{"formula": "cubic diamond (carbon)", "case": "substitutional Cl atom, charge -2, spin 1/2, about Cs symmetry, nucleus: C with 4 C at 1.48 to 1.56 Å, 1.48 Å from the atom with the most spin, mean of 2 alike", "xc": "r²SCAN on HSE06 geometries", "remark": "in a test radical the isotropic part was over 25% off the all-electron value", "isotropic ¹³C hyperfine coupling constant [MHz]": -23.4, "¹³C anisotropic hyperfine parameter b (A∥ = a + 2b) [MHz]": 0.74}
{"formula": "4H-carborundum", "sg": "P6₃mc", "case": "B–vacancy complex (B(C)–V(C)), 4H polytype, charge 0, spin 1/2, on the quasi-cubic site of C and the quasi-cubic site of C, about C1 symmetry, nucleus: C with 4 Si at 1.87 to 1.88 Å, 4.87 Å from the atom with the most spin", "xc": "r²SCAN on HSE06 geometries", "remark": "in a test radical the isotropic part was over 25% off the all-electron value", "isotropic ¹³C hyperfine coupling constant [MHz]": 24.9, "¹³C anisotropic hyperfine parameter b (A∥ = a + 2b) [MHz]": 3.57}
{"formula": "α-quartz silicon(IV) oxide", "sg": "P3₂21", "case": "As–C complex (As(Si)–C(Si)), charge 0, spin 1/2, about C1 symmetry, nucleus: C with 4 O at 1.38 to 1.40 Å, part of the defect, 2.95 Å from the atom with the most spin", "xc": "PBEsol on HSE06 geometries", "remark": "this charge is never the stable one", "isotropic ¹³C hyperfine coupling constant [MHz]": -9.04, "¹³C anisotropic hyperfine parameter b (A∥ = a + 2b) [MHz]": 1.78, "spin density integrated over the atom's Voronoi cell [electrons]": 0.001}